First-principles data

The (110) face of Pd₂Ni₂Zn₃ (space group R-3m) (10.5 Å thick film) was studied in HSE06, where its calculated band-gap energy equals 0.0 eV.
BaSbO₃ (space group R-3) was studied in vdW-DF-C09, where its E_f equals -2.3 eV per atom.
Within rev-vdW-DF2, the (101) face of NiFe (space group I4₁/amd) (12.5 Å thick film) is found to have a net spin moment of 1.7 μB/atom.
Within r2SCAN+SOC, neutral Nb on the Mo site (NbMo) in Nb₄MoSi₃ (space group C2/c) (32-atom host supercell) is found to have a N(E) within ~0.4 eV of E_F of 0.540 states/eV per atom.
Within DD-r2SCANH, Lu on the Ca site (LuCa) in CaHfSiO₅ (space group C2/c) (Lu doping level: 25%) (remark: doubtful) is found to have a net spin magnetic moment per cell of 0.250 μB and a max. atomic spin moment m_s of 0.067 μB.
Within GGA-PBEsol, Cu on the Ru site (CuRu) (site 2 of 5) in Ru₅Ni₃ (space group P3m1) (Cu doping level: 5%) is found to have a unit cell dimension a of 2.643 Å, a c lattice constant of 16.35 Å, an average distance from the dopant site to its 12 nearest neighbors of 2.599 Å and a relative change in mean atomic volume of -0.440 %.
Within GGA-PBEsol, Mo substituting for Fe (4-fold site) in Fe3O4 (space group Fd-3m) (1 in 12) is found to have a unit cell dimension a of 8.451 Å, an average distance from the dopant site to its 4 nearest neighbors of 1.810 Å and a relative change in mean atomic volume of 15.88 %.
P substituting for Te in InTeS (space group Cmcm) (1 in 12) was studied in r²SCAN, where its substitution energy E_sub equals 0.3 eV.
Ni substituting for Fe in Fe2B (space group I4/mcm) (1 in 16) was studied in GGA-PBEsol, where its unit cell dimension a equals 4.984 Å, its c lattice constant equals 4.161 Å, its average distance from the dopant site to its 15 nearest neighbors equals 2.457 Å and its relative change in mean atomic volume equals 0.082 %.
Within LDA, VSn₂Se₆ (space group R-3) (remark: not the ground state; doubtful: it includes the strain energy of another functional's geometry) is found to have an E_f of -0.4 eV per atom.
SrAg2GeS4 (space group I222) was studied in GGA-PBEsol (remark: without LO-TO splitting), where its highest-frequency Γ mode without LO–TO splitting equals 384 cm-1.
Within HSE06, a neutral vacant Sc site (VSc) in Sc₂C (space group R-3m) (supercell of 36 atoms, under scandium-rich conditions) (remark: doubtful: it includes the strain energy of another functional's geometry) is found to have a formation energy E_f of 4.6 eV.